Computed values

[DFT-HSE06] YCs₃F₆ (Fm3̄m): electron band mass = 0.47 m_0
[DFT-r2SCAN] Sr4CaSnS6 (C2/m) (remark: doubtful): electron band mass = 0.45 m_0
[rev-vdW-DF2] dimorphite (tetraarsenic trisulfide) (Pnma), at 1.5 GPa: electron band mass = 0.72 m_0
[vdW-DF2] barium aluminum niobate (Ba₂AlNbO₆) (Fm3̄m) (remark: doubtful): electron band mass = 1.38 m_0
[DFT-PBEsol] HgZn₃SSe₃ (Pm): electron band mass = 0.07 m_0
[rVV10+SOC] SrPb2Te3 (P-3m1): electron band mass = 0.08 m_0
[mTASK] C₈H₆N₂O₂Se₄ (P1̄), +0.8% (100) biaxial strain (remark: doubtful): electron band mass = 0.92 m_0
[DFT-PBEsol] Li₃TeS₃F (R3m): electron band mass = 0.42 m_0
[rVV10] GeCl₃F₃Si (C2/m), at 1 GPa: electron band mass = 0.79 m_0
[HLE17] Zn₄CdS₃Te₂ (Imm2): electron band mass = 0.19 m_0
[LMBJ] GaHgCdCuS₄ (I4̄): electron band mass = 0.20 m_0
[DFT (LDA)] CH4 (I-43m), at 1.5 GPa: electron band mass = 0.63 m_0
[DFT-r2SCAN] B₂PAs (I4̄2d), +0.8% uniaxial strain parallel to [001]: electron band mass = 0.29 m_0
[DFT-r2SCAN] Be₃Zn₄S₆Se (R3m): electron band mass = 0.41 m_0
[DFT-PBEsol] HgCu₂SiS₂TeSe (P1), -4.5% (001) biaxial strain: electron band mass = 0.09 m_0
[r²SCAN+D3(BJ)-ATM] C6H6In2F2O4 (P-1), at 2 GPa: electron band mass = 0.91 m_0
[DFT-PBEsol] ScNbO4 (Cmmm), +1.6% uniaxial strain along [100]: electron band mass = 0.80 m_0
[rev-vdW-DF2] ZnSc₂GeO₅ (P3m1): electron band mass = 0.51 m_0
[revTPSS] ZrSnPtS6 (P3m1): electron band mass = 0.58 m_0
[DFT-r2SCAN] LiRb₂AsF₆ (Fm3̄m), -2.4% uniaxial strain parallel to [001] (remark: doubtful): electron band mass = 1.44 m_0
[DFT-r2SCAN] AlGaNb2O8 (Cm), +1% uniaxial strain along [001], other dimensions held (remark: doubtful: a control may not isolate what it is meant to, or may not be quite as described): electron band mass = 1.52 m_0
[GLLB-SC] ZrAg₃KSe₂S₂ (Cmm2), +1% (001) biaxial strain: electron band mass = 0.31 m_0
[DFT-r2SCAN] AlCdAgTe₃ (Cm): electron band mass = 0.13 m_0
[GLLB-SC] Rb₄Te₃Se (Pm), +3% biaxial strain in (001), no Poisson relaxation: electron band mass = 1.03 m_0